We ran HSE06 on r²SCAN geometries on an O atom (bonded to 1 In, 1 Ga and 2 Zn; to 2 In, 1 Ga and 1 Zn without the defect; 2.98 Å from the defect) at interstitial H (charge -1; as H on metal; nearest metals Zn at 1.6 Å, In at 2.0 Å, Zn at 2.5 Å, Zn at 2.5 Å and Ga at 3.0 Å) in amorphous InGaZnO4 (remark: such values missed their lab check; a learned potential made the glass; usually not the lowest form at this charge) and found that its electric quadrupole coupling constant C_Q of the O-17 nucleus is -2.43 MHz.